DFT results

PBEsol gives the tantalum(III) nitride (10$\bar{1}$0) surface (P$\bar{6}$2m, hexagonal) (7.5 Å thick film) a mean nearest-neighbour distance of 2.074 Å, an extent of the slab's atomic coordinates along the surface normal of 5.583 Å and a minimum atomic pair distance r$_{min}$ of 2.039 Å. MACE-MPA-0+D3(BJ) (machine-learned potential) gives Ga$_{2}$In$_{2}$SSe$_{3}$ (P3m1, trigonal) a bulk modulus of 29 GPa. PBE gives the neutral C self-interstitial in lutetium nickel borocarbide (I4/mmm, tetragonal) (30-atom supercell, referenced to the pure elements) (remark: doubtful: it includes the strain energy of another functional's geometry) an E$_{form}$ of 2.79 eV. PBEsol gives H on the O site in Pd$_{3}$CaO$_{4}$ (Pm$\bar{3}$n, cubic) (1/16 substitution) (remark: doubtful) a substitution energy of 2.49 eV. optB88-vdW predicts that C on the N site (site 2 of 3) in GaIn$_{3}$N$_{3}$As (Cm, monoclinic) (at a (11$\bar{2}$0) biaxial strain of +1% (ordered structure's axes), site fraction 1/12) (remark: doubtful: it includes the strain energy of another functional's geometry) has a substitution energy of 2.15 eV. RPBE predicts that In2AlGaO6 (R3) has a theoretical energy band gap of 1.61 eV. r2SCAN predicts that As substituting for P (next to 3 Ru and 6 Zr) in h-ZrRuP (P-62m) (11.1% As) has a density of states within about 0.4 eV of the Fermi energy of 0.480 states/eV per atom. r2SCAN predicts that the NiPtSi$_{2}$ (100) surface (Pmn2$_{1}$, orthorhombic) (3.5 Å thick film) (remark: doubtful: it includes the strain energy of another functional's geometry) has an E$_{surf}$ of 1.74 J m-2. r2SCAN gives vanadium on the Ti site (10-fold site) in Pt$_{2}$Ti$_{2}$GeSi (R3m, rhombohedral) (-0.8% biaxial strain in the (0001) plane (cubic {111}), 1 in 8 substituted) a total spin moment m$_{s}$ of the cell of 1 Bohr magnetons and a maximum local spin moment of 1.486 Bohr magnetons. LAK gives a (101)-oriented slab of germanium(IV) oxide (t ≈ 7 Å, outermost O atoms replaced with Se) a theoretical energy band gap of 1.16 eV. LDA predicts that a neutral Ta vacancy in TaWSe4 (P-6m2) (24-atom cell, from the pure elements) (remark: doubtful: it includes the strain energy of another functional's geometry) has an E$_{form}$ of 4.09 eV. LDA gives the wurtzite magnesium telluride (10$\bar{1}$0) surface (P6$_{3}$mc, hexagonal) (16.0 Å thick film) (remark: doubtful: it includes the strain energy of another functional's geometry) an E$_{surf}$ of 0.38 J m-2.